Simulation summary

With r²SCAN, we obtain for a neutral In-on-Ti antisite (15-fold site) in Ti3InN in Cmmm (30-atom cell) a density of states within about 0.4 eV of the Fermi level of 0.628 states/eV per atom.

With r²SCAN, we obtain for a (11-20) slab of MnFe<sub>2</sub>Ni in P-6m2 (4.9 Å thick film) (remark: doubtful) a work function of 4.0 eV.

Calculations on a (0001) slab of IrPd<sub>3</sub>As<sub>8</sub> in R-3 (10.4 Å thick film) with MGGAC yield a density of states within about 0.2 eV of the Fermi level of 0.458 states/eV per atom.

Calculations on a (001) slab of Ti<sub>2</sub>Nb in I4/mmm (17.5 Å thick film) with HISS yield a work function of 3.3 eV.

Calculations on S substituting for C in Nb2AlC MAX phase in P63/mmc (1 in 8) with GGA-PBEsol yield a substitution energy of 1.3 eV.

Calculations on Ti<sub>2</sub>ZrMoC<sub>4</sub> in R3m with BEEF-vdW (remark: doubtful: it includes the strain energy of another functional's geometry) yield a formation energy of -0.6 eV per atom.

Calculations on MgCd<sub>3</sub>STe<sub>3</sub> in P3m1 with GGA-PBEsol (remark: without LO-TO splitting) yield a highest zone-center phonon frequency of 273 cm⁻¹.

With HISS, we obtain for Ru4Ni in Immm a density of states within about 0.2 eV of the Fermi level of 0.626 states/eV per atom.

With r²SCAN+D3(BJ), we obtain for a sheet of Hf<sub>3</sub>Ti<sub>2</sub>Se<sub>10</sub> in C2/m (2 ML) an ionization potential of 5.6 eV.

Calculations on a La-on-Ta substitution (La<sub>Ta</sub>) in wolframite-type GaTaO<sub>4</sub> in P2/c (substitution level 1/8) with GGA-PBEsol yield a net spin moment of the cell of 2 μB and a largest spin moment on one atom of 0.305 μB.

Calculations on a sheet of Sb4SeTe5 in P2/m (1 layer) with MACE-MPA-0+D3(BJ) (machine-learned potential) yield a cleavage energy of 0.5 J/m².

Calculations on a S-on-O substitution (S<sub>O</sub>) (site 2 of 2) in Ca<sub>2</sub>MgO<sub>3</sub> in Immm (substitution level 1/15) with GGA-PBEsol yield a substitution energy of 3.2 eV.

Calculations on a (11-20) slab of LaYCu<sub>2</sub>O<sub>4</sub> in P-3m1 (7.3 Å thick film) with HSE yield a theoretical smallest direct gap of 3.483 eV.

Calculations on a (010) film of Nb<sub>3</sub>Pd (approx. thickness: 9 Å, orientation: {110} (parent cubic basis), substitution: Cr for outermost Nb) with HSE (remark: doubtful: the run may have ended in a false, metastable or unconverged electronic or spin state) yield a density of states within about 0.2 eV of the Fermi level of 0.625 states/eV per atom, a spin polarisation near the Fermi level of 23.28 % and a largest spin moment on one atom of 3.865 μB.

Calculations on Nb9Te16Se2 in P1 (close pair) with GGA-PBEsol yield a density of states within about 0.4 eV of the Fermi level of 0.412 states/eV per atom and an interaction energy of the pair (negative for attraction) of -0.068 eV.

With PET-OMAD-S (machine-learned potential), we obtain for Nb<sub>4</sub>AgAu<sub>11</sub> in Amm2 (pair in the middle configuration) an interaction energy of the pair (negative for attraction) of -0.003 eV.